formula & space group & case & theory & misfit strain for the best simple lattice match to Al(001) [%] & in-plane strain for the best match to the Al(001) substrate without symmetry breaking [%] & ε_misfit for the best simple lattice match to Al(001) without symmetry breaking [%] & minimum coincidence cell area A_min on Al(001) (misfit ≤ 2%) [Å²] \\
\hline
La2O2Te & I4/mmm & substrate: Al(001) & DFT-r2SCAN & 3.3 & 3.3 & 3.3 & 136 \\